Task: estimate the DFT-PBE result for InAlO3 (space group P63/mmc).
Answer: mh* (harmonic average over directions) 1.494 m_0

Experiment gives CsPbCl3 (cubic perovskite, Pm-3m) at ambient pressure a shear modulus of 5.67 GPa (single crystal, 323 K, isotropic Hill average from single-crystal elastic constants, ultrasonic pulse).
Q: What does DFT-PBE give for cubic CsPbCl3 (space group Pm-3m, no. 221) (at 2 GPa)?
A: The mh* (harmonic average over directions) is 0.179 m_0, the G_Hill is 10.90 GPa, the VRH-averaged elastic modulus E is 29.23 GPa, the C11 is 69.08 GPa and the C12 is 11.58 GPa.

Task: estimate the rev-vdW-DF2 result for ordered W0.25Mo0.75Te2 (space group Pmm2, no. 25) (remark: doubtful).
Answer: mh* (harmonic average over directions) 1.512 m_0

Task: estimate the GLLB-SC result for ordered Zr0.5Ti0.5O2 (space group P21/m, no. 11) (at 3 GPa) (remark: doubtful: the cell's symmetry or starting geometry may have kept it from a lower structure).
Answer: mh* (harmonic average over directions) 3.088 m_0

Task: estimate the WC result for ordered Sn1.5Ge0.5SiN4 (space group C2, no. 5) (+1.6% axial strain along [010] at fixed cross-section).
Answer: mh* (harmonic average over directions) 1.572 m_0

Q: What does DFT-PBEsol give for NaIO2Br2 (space group Cmcm)?
A: The mh* (harmonic average over directions) is 1.895 m_0.

Q: What does DFT-PBEsol give for a sheet of MoS2?
A: The mh* (harmonic average over directions) is 0.556 m_0.

Task: estimate the non-SCC DFTB+LJ (tight binding) result for hexagonal BN ((0001) biaxial strain, ε∥ = +2.4%, ε⊥ = 0) (remark: doubtful).
Answer: mh* (harmonic average over directions) 1.049 m_0

Task: estimate the DFT-PBE result for Ge2 Li2 O5 (space group Ccc2, no. 37) (remark: doubtful).
Answer: mh* (harmonic average over directions) 3.211 m_0

Q: What does DFT-PBEsol give for ordered In0.4Al0.6P0.4As0.6 (space group R3m, no. 160) (at 2 GPa)?
A: The mh* (harmonic average over directions) is 0.229 m_0.

Task: estimate the GLLB-SC result for rhombohedral BaTiO3 (space group R3m, no. 160) ((0001) in-plane biaxial strain of -1%).
Answer: mh* (harmonic average over directions) 1.180 m_0

Task: estimate the r2SCAN+D3(BJ) result for ordered Ga0.8Al0.2P0.2As0.8 (space group I-4m2, no. 119).
Answer: mh* (harmonic average over directions) 0.178 m_0

Q: What does DFT-PBE give for yttrium scandium aluminum nitride (YSc2AlN4) (space group P2/m, no. 10)?
A: The mh* (harmonic average over directions) is 0.326 m_0.

Task: estimate the GFN1-xTB (tight binding) result for an isolated sheet of ordered WS1.5Se0.5 (+3% uniaxial strain along the shortest lattice vector) (remark: doubtful).
Answer: mh* (harmonic average over directions) 1.151 m_0

Q: What does DFT-PBE give for Ba2 Mo1 O8 Ru1 Sr2 (space group Amm2, no. 38) ((001) in-plane biaxial strain of +1%) (remark: doubtful: the gap is so narrow that the bands may be inverted)?
A: The mh* (harmonic average over directions) is 2.036 m_0.

Q: What does PBE+D3(BJ) give for ordered Mo0.75W0.25Se2 (space group Imm2, no. 44) ((010) in-plane biaxial strain of +3.6%)?
A: The mh* (harmonic average over directions) is 0.732 m_0, the strain energy is 32.72 meV/atom and the average in-plane stress (tensile positive) is 7.077 GPa.

Task: estimate the GLLB-SC result for GaAlO3 (space group R3) (+2.25% biaxial strain in the (0001) plane) (remark: doubtful).
Answer: mh* (harmonic average over directions) 1.246 m_0

Q: What does DFT-r2SCAN give for chalcopyrite AgInS2 (space group I-42d) (-2% biaxial strain in the (110) plane)?
A: The mh* (harmonic average over directions) is 0.377 m_0, the strain energy is 4.902 meV/atom and the average in-plane stress (tensile positive) is -1.582 GPa.

Task: estimate the PBEsol+D3 result for ordered GaP0.5As0.5 (space group P3m1, no. 156).
Answer: mh* (harmonic average over directions) 0.165 m_0

Task: estimate the GLLB-SC result for barium tin titanium oxide (Ba2SnTiO6) (space group P4mm, no. 99) ([001], [100] shear strain component = +3%) (remark: doubtful).
Answer: mh* (harmonic average over directions) 1.443 m_0

Task: estimate the DFT-PBEsol result for ordered ZnS0.5Te0.5 (space group P3m1, no. 156) (remark: doubtful: the gap is so narrow that the bands may be inverted).
Answer: mh* (harmonic average over directions) 0.210 m_0

Task: estimate the DFT-PBE result for a sheet of Sn2GeSe6 (+6% biaxial strain in its plane).
Answer: mh* (harmonic average over directions) 0.407 m_0, strain energy 64.69 meV/atom and average in-plane stress σ2D (+ tensile, − compressive) 3.536 N/m

Task: estimate the DFT-r2SCAN result for InAlPSb (space group P-4m2).
Answer: mh* (harmonic average over directions) 0.173 m_0

Q: What does PBE+D3(BJ) give for Hf1 S7 Se1 Sn3 (space group P3m1, no. 156)?
A: The mh* (harmonic average over directions) is 0.309 m_0.